1. Ta3W2Mo (Cmmm), (010) surface, 6.8 Å film: AM05 N(E) within ~0.2 eV of E_F 1.004 states/eV per atom
2. Ag7Al3 (P-1), Zn substituting for Al (next to 12 Ag), 1 in 9: r2SCAN+SOC (remark: doubtful: it includes the strain energy of another functional's geometry) substitutional energy 0.05 eV